According to DFT (r2SCAN), NiIn4C2 [P-3] has a ΔHf of 0.0 eV per atom.
According to DFT (r2SCAN), monoclinic AgTcO(AsO4) [No. 15] has a mass per unit volume of 5.93 g/cm3 and an energy of cohesion of 4.51 eV per atom.